Task: estimate the MACE-MPA-0 (machine-learned potential) result for the point defect V_Cu^× in Cu4Au [C2/m, monoclinic] (30-site supercell, μ_Au at the Au-rich limit).
Answer: formation energy 0.8 eV

Task: estimate the GGA-PBEsol result for the point defect V_Ti^× (site 1 of 4) in Pt4Ti4Ge3Si [Cm, monoclinic] (vs. pure elements, 36 atoms/cell).
Answer: formation energy 4.4 eV

Task: estimate the PET-MAD-S 1.6 (machine-learned potential) result for the point defect Cu_Ag^× (5-fold site) in Sn4CuAg3La2 [P-4m2, tetragonal] (vs. pure elements, 30 atoms/cell).
Answer: formation energy -0.3 eV

Task: estimate the SevenNet-l3i5 (machine-learned potential) result for the point defect V_Pu^× in plutonium(III) oxysulfide (Pu2O2S) [P-3m1, trigonal] (vs. pure elements, 30 atoms/cell).
Answer: formation energy 4.5 eV